Computed values

- orthorhombic ordered SrIn₁.₅Ga₀.₅S₄ in P222: HSE06 strong-absorption edge at α = 10 × 10⁴ cm⁻¹ 4.256 eV, reflectivity at 589 nm 15.61 %, real refractive index (589 nm) 2.307, imaginary part of the refractive index at 589 nm 0.000, real refractive index (193 nm) 2.688, imaginary part of the refractive index at 193 nm 1.349
- Ba2SnSiS6 in C2: mBJ strong-absorption edge at α = 10 × 10⁴ cm⁻¹ 3.722 eV, reflectivity at 589 nm 14.65 %, real refractive index (589 nm) 2.240, imaginary part of the refractive index at 589 nm 0.000, real refractive index (193 nm) 2.479, imaginary part of the refractive index at 193 nm 1.297
- PdSiS3 in C2/m: r2SCAN+rVV10 strong-absorption edge at α = 10 × 10⁴ cm⁻¹ 2.117 eV, reflectivity at 589 nm 31.18 %, real refractive index (589 nm) 3.467, imaginary part of the refractive index at 589 nm 0.444, real refractive index (193 nm) 2.535, imaginary part of the refractive index at 193 nm 1.554
- monoclinic cadmium niobium oxide (Cd₂Nb₂O₇) in C2/m: HSE06 strong-absorption edge at α = 10 × 10⁴ cm⁻¹ 5.060 eV, reflectivity at 589 nm 10.61 %, real refractive index (589 nm) 1.966, imaginary part of the refractive index at 589 nm 0.000, real refractive index (193 nm) 2.351, imaginary part of the refractive index at 193 nm 0.755
- monoclinic PdGeSe₃ in C2/m: r2SCAN+rVV10 strong-absorption edge at α = 10 × 10⁴ cm⁻¹ 1.792 eV, reflectivity at 589 nm 40.09 %, real refractive index (589 nm) 4.107, imaginary part of the refractive index at 589 nm 1.157, real refractive index (193 nm) 1.898, imaginary part of the refractive index at 193 nm 1.818
- Sr2Te3Se3 in Cm: r2SCAN+rVV10 strong-absorption edge at α = 10 × 10⁴ cm⁻¹ 1.669 eV, reflectivity at 589 nm 45.95 %, real refractive index (589 nm) 4.601, imaginary part of the refractive index at 589 nm 1.637, real refractive index (193 nm) 1.518, imaginary part of the refractive index at 193 nm 1.745
- orthorhombic uranium manganese oxide (UMnO₄) in Imma: r²SCAN strong-absorption edge at α = 10 × 10⁴ cm⁻¹ 1.317 eV, reflectivity at 589 nm 16.05 %, real refractive index (589 nm) 2.131, imaginary part of the refractive index at 589 nm 0.593, real refractive index (193 nm) 2.031, imaginary part of the refractive index at 193 nm 1.109
- orthorhombic Sb₄SiSe₄S₄ in Imm2: PBEsol strong-absorption edge at α = 10 × 10⁴ cm⁻¹ 1.544 eV, reflectivity at 589 nm 43.03 %, real refractive index (589 nm) 4.614, imaginary part of the refractive index at 589 nm 0.936, real refractive index (193 nm) 1.257, imaginary part of the refractive index at 193 nm 1.829
- CaP in P-62m: BEEF-vdW strong-absorption edge at α = 10 × 10⁴ cm⁻¹ 1.948 eV, reflectivity at 589 nm 32.89 %, real refractive index (589 nm) 3.421, imaginary part of the refractive index at 589 nm 0.920, real refractive index (193 nm) 1.661, imaginary part of the refractive index at 193 nm 1.680
- tetragonal tantalum niobium oxide (TaNbO₅) in P4/nmm: RS-DDH strong-absorption edge at α = 10 × 10⁴ cm⁻¹ 5.519 eV, reflectivity at 589 nm 12.43 %, real refractive index (589 nm) 2.089, imaginary part of the refractive index at 589 nm 0.000, real refractive index (193 nm) 2.457, imaginary part of the refractive index at 193 nm 1.392
- trigonal copper titanium fluoride (Cu₂TiF₆) in P-31m: HSE06 strong-absorption edge at α = 10 × 10⁴ cm⁻¹ 2.496 eV, reflectivity at 589 nm 11.48 %, real refractive index (589 nm) 2.025, imaginary part of the refractive index at 589 nm 0.000, real refractive index (193 nm) 1.569, imaginary part of the refractive index at 193 nm 0.042
- monoclinic gold silver sulfide (AuAgS₄) in P2/c: HSE06 strong-absorption edge at α = 10 × 10⁴ cm⁻¹ 1.823 eV, reflectivity at 589 nm 38.33 %, real refractive index (589 nm) 3.720, imaginary part of the refractive index at 589 nm 1.361, real refractive index (193 nm) 2.236, imaginary part of the refractive index at 193 nm 1.331
- monoclinic BaSrGeAs₂ in P2₁: HSE06 strong-absorption edge at α = 10 × 10⁴ cm⁻¹ 1.599 eV, reflectivity at 589 nm 34.52 %, real refractive index (589 nm) 3.582, imaginary part of the refractive index at 589 nm 0.943, real refractive index (193 nm) 1.546, imaginary part of the refractive index at 193 nm 1.988
- monoclinic bismuth yttrium indium oxide (Bi₂YInO₆) in Pc: PBEsol strong-absorption edge at α = 10 × 10⁴ cm⁻¹ 3.202 eV, reflectivity at 589 nm 20.81 %, real refractive index (589 nm) 2.678, imaginary part of the refractive index at 589 nm 0.000, real refractive index (193 nm) 1.991, imaginary part of the refractive index at 193 nm 1.623
- monoclinic RbC₃O₃ in C2/m, neutral He at an interstitial site, supercell size: 28 atoms: PBEsol strong-absorption edge at α = 10 × 10⁴ cm⁻¹ 1.182 eV, reflectivity at 589 nm 45.31 %, real refractive index (589 nm) 0.821, imaginary part of the refractive index at 589 nm 1.640, real refractive index (193 nm) 1.538, imaginary part of the refractive index at 193 nm 0.112
- tetragonal ordered Hf₀.₂₅Zr₀.₇₅O₂ in I-42m, neutral native Hf interstitial, supercell size: 24 atoms: PBEsol strong-absorption edge at α = 10 × 10⁴ cm⁻¹ 1.040 eV, real refractive index (589 nm) 2.272, real refractive index (193 nm) 2.934, imaginary part of the refractive index at 193 nm 0.789
- monoclinic ordered BeCu₂Sn₀.₅Ge₀.₅S₄ in C2: SCAN0 strong-absorption edge at α = 10 × 10⁴ cm⁻¹ 3.383 eV, reflectivity at 589 nm 20.61 %, real refractive index (589 nm) 2.663, imaginary part of the refractive index at 589 nm 0.000, real refractive index (193 nm) 2.783, imaginary part of the refractive index at 193 nm 1.013
- tetragonal magnesium silver gallium sulfide (Mg₂AgGaS₄) in I-42m: r²SCAN strong-absorption edge at α = 10 × 10⁴ cm⁻¹ 3.647 eV, reflectivity at 589 nm 16.54 %, real refractive index (589 nm) 2.371, imaginary part of the refractive index at 589 nm 0.000, real refractive index (193 nm) 2.778, imaginary part of the refractive index at 193 nm 1.260
- orthorhombic lutetium scandium indium fluoride (LuScInF₇) in Immm: B3LYP strong-absorption edge at α = 10 × 10⁴ cm⁻¹ 5.989 eV, reflectivity at 589 nm 5.683 %, real refractive index (589 nm) 1.626, imaginary part of the refractive index at 589 nm 0.000, real refractive index (193 nm) 2.259, imaginary part of the refractive index at 193 nm 0.480
- ScTaO4 in P2/m: HSE06+D3(BJ) strong-absorption edge at α = 10 × 10⁴ cm⁻¹ 5.688 eV, reflectivity at 589 nm 11.92 %, real refractive index (589 nm) 2.055, imaginary part of the refractive index at 589 nm 0.000, real refractive index (193 nm) 2.885, imaginary part of the refractive index at 193 nm 0.967
- orthorhombic cadmium mercury sulfide (Cd₂HgS₃) in Imm2: r²SCAN strong-absorption edge at α = 10 × 10⁴ cm⁻¹ 2.518 eV, reflectivity at 589 nm 21.19 %, real refractive index (589 nm) 2.665, imaginary part of the refractive index at 589 nm 0.308, real refractive index (193 nm) 2.284, imaginary part of the refractive index at 193 nm 1.696
- orthorhombic Ag₃AsS₄ in Pmn2₁: r²SCAN strong-absorption edge at α = 10 × 10⁴ cm⁻¹ 1.976 eV, reflectivity at 589 nm 26.64 %, real refractive index (589 nm) 3.005, imaginary part of the refractive index at 589 nm 0.587, real refractive index (193 nm) 2.163, imaginary part of the refractive index at 193 nm 1.180
- CsKLi2TiSe4 in P2: HSE06 strong-absorption edge at α = 10 × 10⁴ cm⁻¹ 3.534 eV, reflectivity at 589 nm 13.74 %, real refractive index (589 nm) 2.178, imaginary part of the refractive index at 589 nm 0.000, real refractive index (193 nm) 2.216, imaginary part of the refractive index at 193 nm 1.278
- LaCuSO in R3m: PBEsol strong-absorption edge at α = 10 × 10⁴ cm⁻¹ 2.711 eV, reflectivity at 589 nm 22.45 %, real refractive index (589 nm) 2.801, imaginary part of the refractive index at 589 nm 0.000, real refractive index (193 nm) 2.095, imaginary part of the refractive index at 193 nm 1.062
- tetragonal gallium aluminum arsenide (GaAl₅As₆) in P-4m2: r²SCAN strong-absorption edge at α = 10 × 10⁴ cm⁻¹ 3.043 eV, reflectivity at 589 nm 28.87 %, real refractive index (589 nm) 3.322, imaginary part of the refractive index at 589 nm 0.009, real refractive index (193 nm) 1.332, imaginary part of the refractive index at 193 nm 2.748
- monoclinic Sr₂GeAs₂ in P2₁/c: r²SCAN strong-absorption edge at α = 10 × 10⁴ cm⁻¹ 1.430 eV, reflectivity at 589 nm 36.60 %, imaginary part of the refractive index at 589 nm 1.145, real refractive index (193 nm) 1.428, imaginary part of the refractive index at 193 nm 1.962
- ramsdellite-type TiO₂: LDA strong-absorption edge at α = 10 × 10⁴ cm⁻¹ 2.967 eV, reflectivity at 589 nm 23.87 %, real refractive index (589 nm) 2.910, imaginary part of the refractive index at 589 nm 0.000, real refractive index (193 nm) 2.203, imaginary part of the refractive index at 193 nm 0.970; vs expt.: TiO2 (anatase, I41/amd): refractive index = 2.5
- monoclinic lanthanum lutetium tungsten oxide (LaLuW₃O₁₂) in Cc: PBEsol strong-absorption edge at α = 10 × 10⁴ cm⁻¹ 3.986 eV, reflectivity at 589 nm 16.02 %, real refractive index (589 nm) 2.334, imaginary part of the refractive index at 589 nm 0.000, real refractive index (193 nm) 2.122, imaginary part of the refractive index at 193 nm 1.033
- tetragonal ordered B₂CSe₀.₅S₀.₅ in I-4: PBEsol+D3(BJ) strong-absorption edge at α = 10 × 10⁴ cm⁻¹ 3.930 eV, reflectivity at 589 nm 26.27 %, real refractive index (589 nm) 3.103, imaginary part of the refractive index at 589 nm 0.012, real refractive index (193 nm) 3.804, imaginary part of the refractive index at 193 nm 2.612
- cotunnite HfO₂: r²SCAN strong-absorption edge at α = 10 × 10⁴ cm⁻¹ 5.700 eV, reflectivity at 589 nm 15.80 %, real refractive index (589 nm) 2.319, imaginary part of the refractive index at 589 nm 0.000, real refractive index (193 nm) 3.260, imaginary part of the refractive index at 193 nm 0.542; vs expt.: HfO2 (phase not stated): refractive index = 1.95 (infrared)
- Ga5BAs6 in Pm: PBEsol0 strong-absorption edge at α = 10 × 10⁴ cm⁻¹ 3.153 eV, reflectivity at 589 nm 29.02 %, real refractive index (589 nm) 3.335, imaginary part of the refractive index at 589 nm 0.021, real refractive index (193 nm) 2.411, imaginary part of the refractive index at 193 nm 3.216
- tetragonal PbTiO₃: HSE06 strong-absorption edge at α = 10 × 10⁴ cm⁻¹ 4.718 eV, reflectivity at 589 nm 15.45 %, real refractive index (589 nm) 2.295, imaginary part of the refractive index at 589 nm 0.000, real refractive index (193 nm) 2.740, imaginary part of the refractive index at 193 nm 1.073; vs expt.: refractive index = 2.75 (tetragonal, at 589 nm)